Calculated properties

Formula; Symmetry; Case; Functional; Remark; Energy of substitution [eV]
Ba3CaGe2O8; #164; H dopant on an O site (2-fold site), 1 in 16; SevenNet-l3i5 (machine-learned potential); -; 3.70
Pb2AsI; R3m; S substituting for As, 1 in 7; r2SCAN+SOC; doubtful: it includes the strain energy of another functional's geometry; -0.57
MgC2 (magnesium acetylide); #136; Co dopant on a Mg site, 1 in 16; HSE; -; 1.65
CoCu2La8; #12; Ni dopant on a Cu site, 1 in 6; GGA-PBEsol; -; -0.45